First-principles data

We ran DFT (PBE) on BaMgC2O6 (R-3c) (at a pressure of 8 GPa) and found that its electron effective mass is 1.01 electron masses. We ran r2SCAN+rVV10 on HfTe2 (P-3m1) and found that its volume is 30.8 Å³ per atom.